Calculated properties

magnesia (Pm-3n, cubic), (001) slab, 6.6 Å slab / PBE / surface energy: 2.19 J/m2; vs experiment: MgO (rock-salt, Fm-3m): surface energy 1.2 J/m² ((001) face)
hexagonal argentous oxide, (11-20) slab, 4.6 Å slab / MACE-MPA-0 (machine-learned potential) / surface energy: 0.79 J/m2
WGeSi (C2/m), (100) surface, 12.0 Å film / PBEsol / surface energy: 2.25 J/m2
CuTa3 (Pm-3m, cubic), (111) slab, 7.0 Å slab / PET-OMAD-S (machine-learned potential) / surface energy: 2.43 J/m2
wurtzite ZnSe (P63mc), (10-10) surface, 10.3 Å film / PET-OMat-S (machine-learned potential) / surface energy: 0.27 J/m2; vs experiment: ZnSe (F-43m): surface energy 0.6 J/m² ((110) face, fracture energy, fracture experiments)
ordered Sc0.5In0.5N (P4/mmm, tetragonal), (110) slab, 9.1 Å slab / SCAN (remark: doubtful: it includes the strain energy of another functional's geometry) / surface energy: 1.11 J/m2
AlGaIn2As3P (Cm, monoclinic), (010) slab, 10.3 Å slab / PET-MAD-S 1.6 (machine-learned potential) / surface energy: 0.68 J/m2
Co2Fe (P-3m1, trigonal), (0001) slab, 12.1 Å slab / PBEsol / surface energy: 2.59 J/m2
CdGePAs (R3m, rhombohedral), (11-20) slab, 8.2 Å slab / PET-OMAD-S (machine-learned potential) / surface energy: 0.47 J/m2
TiPtSi2 (Pmn21), (100) surface, 8.0 Å film / PBEsol / surface energy: 1.30 J/m2
Sr4PdPb (Pmn21), (100) surface, 8.0 Å film / PET-OMat-S (machine-learned potential) / surface energy: 0.34 J/m2
rock-salt lithium iodide, (110) slab, 4.3 Å slab / PBEsol+D3(BJ) / surface energy: 0.37 J/m2
rock-salt lead(II) selenide, (110) slab, 14.9 Å slab / r²SCAN (remark: doubtful: it includes the strain energy of another functional's geometry) / surface energy: 0.43 J/m2
cristobalite-type germanium oxide (P41212, tetragonal), (001) slab, 10.8 Å slab / PBE (remark: doubtful: it includes the strain energy of another functional's geometry) / surface energy: 1.37 J/m2
Bi2Sb2STe5 (Cm, monoclinic), (010) slab, 8.5 Å slab / PBE (remark: doubtful: it includes the strain energy of another functional's geometry) / surface energy: 0.24 J/m2
W3V (Cmmm, orthorhombic), (010) slab, 11.1 Å slab / WC (remark: doubtful: it includes the strain energy of another functional's geometry) / surface energy: 3.43 J/m2
ordered Na0.5Li0.5Cl (P4/mmm, tetragonal), (110) slab, 5.4 Å slab / revPBE (remark: doubtful: it includes the strain energy of another functional's geometry) / surface energy: 0.01 J/m2
NiAs-type zirconium monotelluride, (11-20) slab, 7.5 Å slab / PBEsol (remark: doubtful: it includes the strain energy of another functional's geometry) / surface energy: 1.01 J/m2
Sr2HfTiO6 (I4/m), (100) surface, 5.7 Å film / MACE-MPA-0 (machine-learned potential) / surface energy: 0.87 J/m2
CoNiSi4 (R-3m), (11-20) surface, 7.6 Å film / PBE / surface energy: 1.47 J/m2
Ge2N2O (Cc, monoclinic), (010) slab, 8.1 Å slab / PBEsol / surface energy: 1.49 J/m2
InGaPAs (Cm), (010) surface, 10.2 Å film / PBEsol / surface energy: 0.65 J/m2
TiGeSi (P21/c, monoclinic), (010) slab, 7.3 Å slab / PET-MAD-S 1.6 (machine-learned potential) / surface energy: 1.80 J/m2
elemental silver, (111) slab, 7.0 Å slab / SCC-DFTB (tight binding) / surface energy: 1.07 J/m2; vs experiment: Ag (Fm-3m): mean surface energy 1.14 J/m² (crystal-vapor)
cesium monoxide (Pnnm, orthorhombic), (001) slab, 10.5 Å slab / PBEsol / surface energy: 0.28 J/m2
TlGaPAs (P3m1), (11-20) surface, 8.2 Å film / LDA (remark: doubtful: it includes the strain energy of another functional's geometry) / surface energy: 0.49 J/m2
ordered Ta0.5Nb0.5N (P-6m2, hexagonal), (11-20) slab, 5.9 Å slab / LDA (remark: doubtful: it includes the strain energy of another functional's geometry) / surface energy: 3.55 J/m2
hexagonal close-packed titanium, (0001) slab, 7.0 Å slab / r²SCAN / surface energy: 2.26 J/m2; vs experiment: Ti (P63/mmc): mean surface energy 1.7 J/m²
Zn2SO (Cm), (010) surface, 15.6 Å film / PBE (remark: doubtful: it includes the strain energy of another functional's geometry) / surface energy: 0.40 J/m2
delafossite CuInO2 (R-3m), (10-10) surface, 5.7 Å film / LDA (remark: doubtful: it includes the strain energy of another functional's geometry) / surface energy: 1.49 J/m2
AgLi3Cl3Br (I4mm, tetragonal), (100) slab, 12.9 Å slab / PBE / surface energy: 0.12 J/m2
NiCoFe (P2/m, monoclinic), (001) slab, 12.2 Å slab / MACE-MPA-0 (machine-learned potential) / surface energy: 2.30 J/m2